DFT results

DD-RSH-CAM predicts that silver in an interstitial position (Ag_i) in Al2SbAs (P-4m2, #115) (an ordered alloy) has a nearest-neighbour distance d_NN of Ag (neighbour: Al), charge +1 of 2.72 angstrom.